Q: What does revPBE+D3(BJ) give for a two-dimensional crystal of alpha-SnO (2 layers)?
A: The ionization energy is 4.4 eV.
When SnO (P4/nmm) is measured, the ionisation energy is 4.65 eV (film, p-type, measured in air, photoelectron spectroscopy in air).

Q: What does r2SCAN+D4 give for the (110) surface of CdSiBi2 [I-42d] (11.5 Å film)?
A: The surface energy is 0.4 J/m2.

Q: What does LDA give for the (100) surface of MoP2 [C2/m] (7.4 Å film)?
A: The density of states within about 0.2 eV of the Fermi level is 0.436 states/eV per atom.

Q: What does PBE give for a (10-10) slab of hexagonal RhB [P63/mmc, hexagonal] (5.8 Å film) (remark: doubtful: it includes the strain energy of another functional's geometry)?
A: The surface energy is 2.3 J/m2.

Task: estimate the PBEsol result for a (11-20) slab of trigonal TiNbCN [P3m1, trigonal] (8.9 Å film).
Answer: work function 3.7 eV

Task: estimate the AM05 result for monoclinic GeSiN2O [P21, monoclinic].
Answer: calculated band gap 3.8 eV

Q: What does PBEsol give for the (10-10) surface of PdCrSb2 [P-3m1] (3.5 Å film)?
A: The work function is 4.8 eV.

Q: What does HSEsol give for a (100)-oriented film of ordered Hf0.5Ti0.5O2 (about 12 Å thick (on the ordered crystal's own axes), with Se for the outermost O)?
A: The electron affinity is 4.3 eV.

Task: estimate the PBEsol result for the (001) surface of beta-TaNO [P21/c] (5.1 Å film).
Answer: electron affinity 5.0 eV

Task: estimate the PBE result for Rb_Cs in hexagonal CsTaTe3 [P63/mmc, hexagonal] (1 in 6) (remark: doubtful: the cells may differ in a second way, such as a distortion that only some of them made, so their differences needn't come from the stated change).
Answer: density of states within about 0.4 eV of the Fermi level 0.390 states/eV per atom

Task: estimate the LDA result for a (001) slab of diamond-cubic Ge (4.3 Å film, hydrogen-capped).
Answer: ionization energy 5.5 eV

Q: What does PBE give for monoclinic Hf2TiSi3C6 [Cm, monoclinic] (remark: doubtful)?
A: The hole mass (harmonic mean over directions) is 1.122 m_e.

Task: estimate the PBE result for C substituting for N in Si2N2O [Cmc21] (1 in 12).
Answer: lattice constant a 8.978 Å, lattice constant b 5.580 Å, lattice constant c 4.935 Å, mean distance from the doped site to its 3 nearest neighbours 1.820 Å and change in volume per atom 1.437 %

Q: What does r2SCAN give for Mg substituting for Li in LiGaSe2 [I-42d] (1 in 8)?
A: The lattice constant a is 5.878 Å, the lattice constant c is 11.04 Å, the mean distance from the doped site to its 4 nearest neighbours is 2.570 Å and the change in volume per atom is 2.198 %.

Q: What does PBE give for InGaPSb [P3m1] (remark: doubtful: it includes the strain energy of another functional's geometry)?
A: The energy of formation is -0.1 eV/atom.

Task: estimate the PBE+D3(BJ) result for a two-dimensional crystal of rhombohedral WS2 (2 layers) (remark: doubtful).
Answer: electron affinity 3.9 eV